Simulation summary

An O atom (neighbours Zn at 1.95 Å (which has 3 O), Zn at 2.07 Å (4 O), In at 2.16 Å (5 O), In at 2.20 Å (5 O); 2.7 Å from the defect) at an O vacancy holding two H (charge 0; as two H on metals; the missing O was bonded to 1 In, 1 Ga and 2 Zn; nearest metals Ga at 1.8 Å, Zn at 2.0 Å, In at 2.2 Å, Zn at 2.3 Å and In at 3.6 Å) in a-InGaZnO4 obtained at a quenching rate of 270 K ps⁻¹ was studied in HSE06 on r2SCAN geometries (remark: such values missed their lab check; a learned potential made the glass), where its quadrupole coupling C_Q of ¹⁷O equals 1.52 MHz and its field-gradient asymmetry η equals 0.74.
An O atom (bonded to 1 In and 2 Ga; 2.61 Å from the defect) at an O vacancy holding one H (charge -1; as H on metal; the missing O was bonded to 1 In, 2 Ga and 1 Zn; nearest metals Ga at 1.8 Å, In at 2.0 Å, In at 2.2 Å, Zn at 2.5 Å and In at 3.2 Å) in amorphous In-Ga-Zn oxide (In:Ga:Zn = 1:2:1) was studied in r²SCAN (remark: such values missed their lab check; a learned potential made the glass; the structure isn't a minimum in HSE06; metals trap two of the electrons, and in HSE06 such forms are almost never as stable as charge +1), where its quadrupole coupling C_Q of ¹⁷O equals 6.27 MHz and its field-gradient asymmetry η equals 0.13.